Calculated properties

bare Cu(111), reaction HfCp2Me2 → Hf(C5H5)2Me* + Me* (HfCp2Me2 = bis(cyclopentadienyl)dimethylhafnium) at a full inhibitor layer of pyridine (bound by pyridine → C5H4N* + ½ H2; 4.7 per nm²), less one molecule per cell,, 1.48 nm² cell, gas at 10 Pa / transition-state theory on r2SCAN+rVV10 (remark: not checked against measurements; from a constrained structure, not a true saddle; its electronic state is in doubt; the product can fall back, so it assumes a further step that takes 1 s; with estimated vibrations) / log10 of the net rate per site in s⁻¹, ignoring competing reactions (150 °C) -16.7 / log10 of the net rate per site in s⁻¹, ignoring competing reactions (250 °C) -16.2 / log10 of the net rate per site in s⁻¹, ignoring competing reactions (350 °C) -15.9
amorphous SiO2 with 4.1 OH per nm², reaction O-H* + Ru(EtCp)(NC4H4) → O-Ru(EtCp)* + pyrrole (Ru(EtCp)(NC4H4) = (ethylcyclopentadienyl)(pyrrolyl)ruthenium) at a full inhibitor layer of (dimethylamino)trimethylsilane (bound by SiMe3(NMe2) + H* → SiC3H9* + C2H7N; 2.8 per nm²), less one molecule per cell,, 1.45 nm² cell, gas at 10 Pa / transition-state theory on rev-vdW-DF2//r2SCAN+rVV10 (remark: not checked against measurements; from a constrained structure, not a true saddle; one patch of a glass that a learned potential made; the slab has a lower form; the top may be a constrained point on the way into the layer; with estimated vibrations) / log10 of the net rate per site in s⁻¹, ignoring competing reactions (150 °C) -9.7 / log10 of the net rate per site in s⁻¹, ignoring competing reactions (250 °C) -7.6 / log10 of the net rate per site in s⁻¹, ignoring competing reactions (350 °C) -6.6
a-Al2O3 (7.2 OH/nm²), reaction [C6H5N]H* + InCp → [C6H5N]In* + CpH (InCp = (cyclopentadienyl)indium) at a full inhibitor layer of aniline (bound by aniline + OH* → C6H6N* + H2O; 4.5 per nm²), less one molecule per cell,, 1.11 nm² periodic slab, gas held at 10 Pa / transition-state theory on HSE06-D3(BJ)//r2SCAN+rVV10 (remark: not checked against measurements; one patch of a glass that a learned potential made; the slab has a lower form; with estimated vibrations) / log10 of the net rate per site in s⁻¹, ignoring competing reactions (150 °C) -11.2 / log10 of the net rate per site in s⁻¹, ignoring competing reactions (250 °C) -9.1 / log10 of the net rate per site in s⁻¹, ignoring competing reactions (350 °C) -7.5
hydroxylated monoclinic ZrO2(-111), with 4.5 bridging OH per nm², carrying the product of Ru(chd)(CO)3 → Ru(chd)(CO)2* + CO, reaction Ru(chd)(CO)2* + H2 → RuH(CO)2(chd·H)*, 1.33 nm² periodic slab, gas held at 10 Pa / transition-state theory on optB88-vdW//r2SCAN+rVV10 (remark: not checked against measurements; other bonds change too; the adsorbed and transition states count from slightly different forms of the surface; the path runs on past a lower product; the product can fall back, so it assumes a further step that takes 1 s; the reference surface relaxed to a lower form; the saddle may be that of another motion; with estimated vibrations) / log10 of the net rate per site in s⁻¹, ignoring competing reactions (150 °C) -17.8 / log10 of the net rate per site in s⁻¹, ignoring competing reactions (250 °C) -16.3 / log10 of the net rate per site in s⁻¹, ignoring competing reactions (350 °C) -15.2 / log10 of the net rate per site in s⁻¹, ignoring competing reactions (450 °C) -14.5
non-crystalline RuO2 skin on Ru(0001) carrying 3.8 OH groups per nm² (native oxide of ruthenium, modelled), reaction HfCp(OMe)3 → Hf(OMe)3* + C5H5* (HfCp(OMe)3 = (cyclopentadienyl)trimethoxohafnium), 1.57 nm² periodic slab, gas held at 10 Pa / transition-state theory on r2SCAN+rVV10 (remark: this method missed its lab check on sticking probabilities; a lower path may exist; includes a change of the surface's moments; includes a rearrangement of the surface; one patch of a glass that a learned potential made; the product can fall back, so it assumes a further step that takes 1 s; with estimated vibrations) / log10 of the net rate per site in s⁻¹, ignoring competing reactions (150 °C) -6.3 / log10 of the net rate per site in s⁻¹, ignoring competing reactions (250 °C) -3.1 / log10 of the net rate per site in s⁻¹, ignoring competing reactions (350 °C) -2.6 / log10 of the net rate per site in s⁻¹, ignoring competing reactions (450 °C) -3.7
amorphous Ta2O5 with 4.7 OH per nm², carrying the product of Mo(cht)(CO)3 → Mo(cht)(CO)2* + CO, reaction Mo(cht)(CO)2* + H2 → Mo(cht)(CO)(H2)* + CO, 1.27 nm² cell, gas at 10 Pa / transition-state theory on rev-vdW-DF2//r2SCAN+rVV10 (remark: not checked against measurements; one patch of a glass that a learned potential made; the ligand could probably leave far faster unaided; the slab has a lower form; with estimated vibrations) / log10 of the net rate per site in s⁻¹, ignoring competing reactions (150 °C) -15.5 / log10 of the net rate per site in s⁻¹, ignoring competing reactions (250 °C) -11.4 / log10 of the net rate per site in s⁻¹, ignoring competing reactions (350 °C) -8.5 / log10 of the net rate per site in s⁻¹, ignoring competing reactions (450 °C) -6.4
clean Ru(0001) surface, reaction [C2H5O]* + RuCp2 → C5H5* + [C2H5O]Ru(C5H5) (RuCp2 = bis(cyclopentadienyl)ruthenium) at a full inhibitor layer of ethanol (bound by EtOH → C2H5O* + ½ H2; 5.7 per nm²), less one molecule per cell,, 1.57 nm² periodic slab, gas held at 10 Pa / transition-state theory on rev-vdW-DF2//r2SCAN+rVV10 (remark: not checked against measurements; a lower path may exist; an inhibitor lifts off the surface, over an unknown barrier; from a constrained structure, not a true saddle; the separated products may be too high; with estimated vibrations) / log10 of the net rate per site in s⁻¹, ignoring competing reactions (150 °C) -16.9 / log10 of the net rate per site in s⁻¹, ignoring competing reactions (250 °C) -13.7 / log10 of the net rate per site in s⁻¹, ignoring competing reactions (350 °C) -11.5
β-Si3N4(0001) with 6.0 Si-H and 6.0 NH per nm², reaction N-H* + Hf(NMe2)4 → N-Hf(NMe2)3* + HNMe2 (Hf(NMe2)4 = tetrakis(dimethylamido)hafnium), 1.50 nm² cell, gas at 10 Pa / transition-state theory on rev-vdW-DF2//r2SCAN+rVV10 (remark: this method missed its lab check on sticking probabilities) / log10 of the net rate per site in s⁻¹, ignoring competing reactions (150 °C) -13.0 / log10 of the net rate per site in s⁻¹, ignoring competing reactions (250 °C) -11.9 / log10 of the net rate per site in s⁻¹, ignoring competing reactions (350 °C) -11.1 / log10 of the net rate per site in s⁻¹, ignoring competing reactions (450 °C) -10.5
Si(100)-2×1 fully covered by H–Si–Si–OH dimers with the same orientation along the row, reaction O-H* + Hf(NEtMe)4 → O-Hf(NEtMe)3* + HNEtMe (Hf(NEtMe)4 = tetrakis(ethylmethylamido)hafnium), 1.18 nm² periodic slab, gas held at 10 Pa / transition-state theory on r2SCAN+rVV10 (remark: this method missed its lab check on sticking probabilities; an upper limit; crowded by its periodic images; no saddle was found) / log10 of the net rate per site in s⁻¹, ignoring competing reactions (150 °C) 4.1 / log10 of the net rate per site in s⁻¹, ignoring competing reactions (250 °C) 4.1 / log10 of the net rate per site in s⁻¹, ignoring competing reactions (350 °C) 4.0 / log10 of the net rate per site in s⁻¹, ignoring competing reactions (450 °C) 4.0
a-HfO2 (6.7 OH/nm²), reaction O-[C6H12BO2]* + HfCl4 → O-HfCl3* + [C6H12BO2]Cl at a full inhibitor layer of pinacolborane (bound by HBpin + H* → BC6H12O2* + H2; 3.3 per nm²), 1.19 nm² periodic slab, gas held at 10 Pa / transition-state theory on optB88-vdW//r2SCAN+rVV10 (remark: not checked against measurements; a surface atom is drawn up, over an unknown barrier; an unconfirmed saddle; includes a rearrangement of the surface; one patch of a glass that a learned potential made; other bonds change too; the top may be a constrained point on the way into the layer; with estimated vibrations) / log10 of the net rate per site in s⁻¹, ignoring competing reactions (150 °C) -13.2 / log10 of the net rate per site in s⁻¹, ignoring competing reactions (250 °C) -10.9 / log10 of the net rate per site in s⁻¹, ignoring competing reactions (350 °C) -9.3
hydroxylated wurtzite ZnO(0001), with 5.6 bridging OH per nm², reaction O-H* + HfCl4 → O-HfCl3* + HCl at a full inhibitor layer of (dimethylamino)trimethylsilane (bound by SiMe3(NMe2) + H* → SiC3H9* + C2H7N; 2.8 per nm²), 1.44 nm² cell, gas at 10 Pa / transition-state theory on rev-vdW-DF2//r2SCAN+rVV10 (remark: not checked against measurements; a surface atom is drawn up, over an unknown barrier; from a constrained structure, not a true saddle; other bonds change too; the polar slab has an unscreened field; the top may be a constrained point on the way into the layer; with estimated vibrations) / log10 of the net rate per site in s⁻¹, ignoring competing reactions (150 °C) -7.4 / log10 of the net rate per site in s⁻¹, ignoring competing reactions (250 °C) -6.1 / log10 of the net rate per site in s⁻¹, ignoring competing reactions (350 °C) -5.2
clean TiSi2(001) with the C54 structure, reaction Ru(C6H6)(chd) → C12H13Ru* + H* (by C-H scission; Ru(C6H6)(chd) = (benzene)(1,3-cyclohexadiene)ruthenium), 1.57 nm² periodic slab, gas held at 10 Pa / transition-state theory on optB88-vdW//r2SCAN+rVV10 (remark: r2SCAN+rVV10 missed its lab check on sticking probabilities; a higher saddle may lie on the way; assumes that the H is carried off; the adsorbed molecule has a nearly broken bond; the slab has a lower form) / log10 of the net rate per site in s⁻¹, ignoring competing reactions (150 °C) 4.2 / log10 of the net rate per site in s⁻¹, ignoring competing reactions (250 °C) 4.2 / log10 of the net rate per site in s⁻¹, ignoring competing reactions (350 °C) 4.1 / log10 of the net rate per site in s⁻¹, ignoring competing reactions (450 °C) 4.1
bare W(110), reaction Ta(NMe2)5 → Ta(NMe2)4* + NMe2* (Ta(NMe2)5 = pentakis(dimethylamido)tantalum) at a full inhibitor layer of aniline (bound by aniline → C6H6N* + ½ H2; 2.7 per nm²), 1.48 nm² cell, gas at 10 Pa / transition-state theory on r2SCAN+rVV10 (remark: not checked against measurements; a product has no bond to the surface, and might desorb; with estimated vibrations) / log10 of the net rate per site in s⁻¹, ignoring competing reactions (150 °C) -27.0 / log10 of the net rate per site in s⁻¹, ignoring competing reactions (250 °C) -23.1 / log10 of the net rate per site in s⁻¹, ignoring competing reactions (350 °C) -20.5
AlN(0001) with a mixed 3:1 NH2:NH3 termination, one group on every top Al atom, reaction N-H* + Si(nPr)(OMe)3 → N-Si(nPr)(OMe)2* + MeOH (Si(nPr)(OMe)3 = trimethoxy(propyl)silane), 1.00 nm² periodic slab, gas held at 10 Pa / transition-state theory on HSE06-D3(BJ)//r2SCAN+rVV10 (remark: r2SCAN+rVV10 missed its lab check on sticking probabilities; a higher saddle may lie on the way; an unconfirmed saddle; from a constrained structure, not a true saddle; the polar slab has an unscreened field) / log10 of the net rate per site in s⁻¹, ignoring competing reactions (150 °C) -21.3 / log10 of the net rate per site in s⁻¹, ignoring competing reactions (250 °C) -18.2 / log10 of the net rate per site in s⁻¹, ignoring competing reactions (350 °C) -16.1 / log10 of the net rate per site in s⁻¹, ignoring competing reactions (450 °C) -14.6
0.50 ML O/Mo(110) in the (2×1) phase (3-fold hollow sites), reaction Hf(NEtMe)4 → C12H31HfN4* + H* (by C-H scission, on the surface's metal atoms; Hf(NEtMe)4 = tetrakis(ethylmethylamido)hafnium), 1.12 nm² periodic slab, gas held at 10 Pa / transition-state theory on r2SCAN+rVV10 (remark: this method missed its lab check on sticking probabilities; assumes that the H is carried off; crowded by its periodic images; other bonds change too; with estimated vibrations) / log10 of the net rate per site in s⁻¹, ignoring competing reactions (150 °C) 4.1 / log10 of the net rate per site in s⁻¹, ignoring competing reactions (250 °C) 4.1 / log10 of the net rate per site in s⁻¹, ignoring competing reactions (350 °C) 4.0 / log10 of the net rate per site in s⁻¹, ignoring competing reactions (450 °C) 4.0
hydroxylated rutile SnO2(110) with terminal and bridging OH at 4.7 and 4.7 per nm² respectively, reaction O-H* + HfCp(NMe2)3 → O-Hf(C5H5)(NMe2)2* + HNMe2 (HfCp(NMe2)3 = (cyclopentadienyl)tris(dimethylamido)hafnium), 1.29 nm² periodic slab, gas held at 10 Pa / transition-state theory on rev-vdW-DF2//r2SCAN+rVV10 (remark: this method missed its lab check on sticking probabilities; an electron probably moves on adsorption; an upper limit; no saddle was found; sensitive to the slab's thickness) / log10 of the net rate per site in s⁻¹, ignoring competing reactions (150 °C) 4.1 / log10 of the net rate per site in s⁻¹, ignoring competing reactions (250 °C) 4.1 / log10 of the net rate per site in s⁻¹, ignoring competing reactions (350 °C) 3.9 / log10 of the net rate per site in s⁻¹, ignoring competing reactions (450 °C) 3.2
clean Co(0001) surface, reaction Ru(tmm)(CO)3 → C7H5O3Ru* + H* (by C-H scission; Ru(tmm)(CO)3 = tricarbonyl(trimethylenemethane)ruthenium) at a full inhibitor layer of butylphosphonic acid (bound by BuPO3H2 → PC4H10O3* + ½ H2; 5.4 per nm²), less one molecule per cell,, 1.47 nm² periodic slab, gas held at 10 Pa / transition-state theory on r2SCAN+rVV10 (remark: not checked against measurements; an unconfirmed saddle; assumes that the H is carried off; the inhibitors move aside, over an unknown barrier; the top may be a constrained point on the way into the layer; with estimated vibrations) / log10 of the net rate per site in s⁻¹, ignoring competing reactions (150 °C) -20.4 / log10 of the net rate per site in s⁻¹, ignoring competing reactions (250 °C) -16.8 / log10 of the net rate per site in s⁻¹, ignoring competing reactions (350 °C) -14.3
TiN(111), with a full layer of O in the places of the next N, and H on one O in three, reaction O-H* + Hf(MeCp)2Me(OMe) → O-Hf(MeCp)2Me* + MeOH (Hf(MeCp)2Me(OMe) = methoxo(methyl)bis(methylcyclopentadienyl)hafnium), 1.62 nm² cell, gas at 10 Pa / transition-state theory on rev-vdW-DF2//r2SCAN+rVV10 (remark: this method missed its lab check on sticking probabilities; the saddle may be that of another motion; with estimated vibrations) / log10 of the net rate per site in s⁻¹, ignoring competing reactions (150 °C) -14.0 / log10 of the net rate per site in s⁻¹, ignoring competing reactions (250 °C) -12.1 / log10 of the net rate per site in s⁻¹, ignoring competing reactions (350 °C) -10.7 / log10 of the net rate per site in s⁻¹, ignoring competing reactions (450 °C) -9.7
amorphous Si2N2O (1.7 NH2/nm², 3.4 OH/nm², 3.4 NH/nm²), reaction N-H* + Ru(EtCp)2 → N-Ru(EtCp)* + EtCpH (Ru(EtCp)2 = bis(ethylcyclopentadienyl)ruthenium) at a full inhibitor layer of (dimethylamino)trimethylsilane (bound by SiMe3(NMe2) + H* → SiC3H9* + C2H7N; 2.5 per nm²), less one molecule per cell,, 1.18 nm² periodic slab, gas held at 10 Pa / transition-state theory on HSE06-D3(BJ)//r2SCAN+rVV10 (remark: not checked against measurements; its edge-sharing tetrahedra may be unusually reactive; one patch of a glass that a learned potential made; the slab has a lower form; with estimated vibrations) / log10 of the net rate per site in s⁻¹, ignoring competing reactions (150 °C) -27.7 / log10 of the net rate per site in s⁻¹, ignoring competing reactions (250 °C) -22.7 / log10 of the net rate per site in s⁻¹, ignoring competing reactions (350 °C) -19.3
Cu2O(100) with 5.6 bridging OH per nm² (a model of copper's native oxide), carrying the product of O-H* + MoO2Br2 → O-MoO2Br* + HBr, reaction MoO2Br* + H2 → MoHO2* + HBr, 1.43 nm² periodic slab, gas held at 10 Pa / transition-state theory on r2SCAN+rVV10 (remark: not checked against measurements) / log10 of the net rate per site in s⁻¹, ignoring competing reactions (150 °C) -13.2 / log10 of the net rate per site in s⁻¹, ignoring competing reactions (250 °C) -10.2 / log10 of the net rate per site in s⁻¹, ignoring competing reactions (350 °C) -8.1 / log10 of the net rate per site in s⁻¹, ignoring competing reactions (450 °C) -6.6
amorphous MoO3 with 4.1 OH per nm² (a model of molybdenum's native oxide), carrying the product of O-H* + Ru(EtCp)2 → O-Ru(EtCp)* + EtCpH, reaction Ru(EtCp)* + H2 → RuH(EtCp)* + H* (with that H on an atom that held the fragment), 1.46 nm² periodic slab, gas held at 10 Pa / transition-state theory on rev-vdW-DF2//r2SCAN+rVV10 (remark: not checked against measurements; from a constrained structure, not a true saddle; its electronic state is in doubt; one patch of a glass that a learned potential made; the product can fall back, so it assumes a further step that takes 1 s; the reference surface relaxed to a lower form; with estimated vibrations) / log10 of the net rate per site in s⁻¹, ignoring competing reactions (150 °C) -12.1 / log10 of the net rate per site in s⁻¹, ignoring competing reactions (250 °C) -11.8 / log10 of the net rate per site in s⁻¹, ignoring competing reactions (350 °C) -11.5 / log10 of the net rate per site in s⁻¹, ignoring competing reactions (450 °C) -11.4
bare CoSi2(111), ending in a Si-Co-Si trilayer, reaction Hf(NMe2)4 → Hf(NMe2)3* + NMe2* (Hf(NMe2)4 = tetrakis(dimethylamido)hafnium) at a full inhibitor layer of aniline (bound by aniline → C6H6N* + H*; 3.6 per nm²), less one molecule per cell,, 1.10 nm² cell, gas at 10 Pa / transition-state theory on r2SCAN+rVV10 (remark: not checked against measurements; from a constrained structure, not a true saddle; the product can fall back, so it assumes a further step that takes 1 s; with estimated vibrations) / log10 of the net rate per site in s⁻¹, ignoring competing reactions (150 °C) -36.3 / log10 of the net rate per site in s⁻¹, ignoring competing reactions (250 °C) -33.4 / log10 of the net rate per site in s⁻¹, ignoring competing reactions (350 °C) -31.4
wz-CoO(0001) with 5.7 bridging OH nm⁻², as a model of the native oxide on cobalt, reaction O-H* + Mo(C6H6)2 → O-Mo(C6H6)(C6H6·H)*, 1.40 nm² periodic slab, gas held at 10 Pa / transition-state theory on HSE06-D3(BJ)//r2SCAN+rVV10 (remark: r2SCAN+rVV10 missed its lab check on sticking probabilities; a lower path may exist; a structure isn't fully relaxed; the product can fall back, so it assumes a further step that takes 1 s; with estimated vibrations) / log10 of the net rate per site in s⁻¹, ignoring competing reactions (150 °C) -14.2 / log10 of the net rate per site in s⁻¹, ignoring competing reactions (250 °C) -13.9 / log10 of the net rate per site in s⁻¹, ignoring competing reactions (350 °C) -13.8 / log10 of the net rate per site in s⁻¹, ignoring competing reactions (450 °C) -13.6